PBE run on alpha-Si3N4 (P31c), -1% biaxial strain in the (0001) plane finished: unit-cell edge length a = 7.733 Å, c lattice constant = 5.692 Å, calculated density = 3.161 g/cm^3, mean nearest-neighbor separation = 1.733 Å, minimum first-shell coordination distance d_min of N = 1.728 Å, first-shell N bond distance (max.) = 1.756 Å; vs experiment: unstrained Si3N4 (hexagonal, P31c): a = 7.748, c = 5.618 Å (298 K, hexagonal form with the longer c axis); unstrained Si3N4 (α, P31c): density 3.2 g/cm³ (300 K)
PBEsol run on ZrSiO4 (Cmmm), under an applied pressure of 5 GPa finished: unit-cell edge length a = 6.334 Å, b = 6.501 Å, c lattice constant = 2.942 Å, calculated density = 5.024 g/cm^3, mean nearest-neighbor separation = 1.840 Å, average distance from the Zr site to its 6 nearest neighbors = 2.058 Å; vs experiment: ZrSiO4 (phase not stated) at ambient pressure: density 4.68 g/cm³
PBE+D3(BJ) run on Sn2PtSe6 (P-3m1), at 4.5 GPa finished: unit-cell edge length a = 3.786 Å, c lattice constant = 15.60 Å, calculated density = 7.770 g/cm^3, mean nearest-neighbor separation = 2.639 Å, minimum first-shell coordination distance d_min of Se = 2.516 Å, first-shell Se bond distance (max.) = 2.700 Å
PBEsol run on Nb6WC2N5 (P3m1) finished: unit-cell edge length a = 2.946 Å, c lattice constant = 19.95 Å, calculated density = 9.246 g/cm^3, mean nearest-neighbor separation = 2.196 Å